La₅Ni₂Al₃ (space group Cmcm, no. 63); r2SCAN; electrical resistivity due to phonon scattering at 300 K in the direction of highest conductivity, calculated with r²SCAN: 183.09 μΩ cm
PbOsO3 (space group Fd-3m); r2SCAN; atomic volume: 13.8 Å³/atom
TbBS3 (space group Pna21); r2SCAN; r2SCAN Boltzmann-transport lattice thermal conductivity κl along the best-conducting direction at 300 K: 2.22 W m-1 K-1
ZrCuSiAs (space group P4/nmm, no. 129); r2SCAN; shear modulus of elasticity: 83 GPa; Young's modulus of elasticity: 206 GPa